First-principles data

| Crystal | Space group | Case | Theory | Share of the mode's kinetic energy (on a nearby As, the 3rd highest in share of 3 such) |
|---|---|---|---|---|
| zinc-blende AlAs | F-43m | O on As's site next to Si on Al's site, charge 0, C3v symmetry, local vibrational mode: the 8th highest of 8, 2-fold degenerate, in a phonon gap | r2SCAN meta-GGA | 0.03 |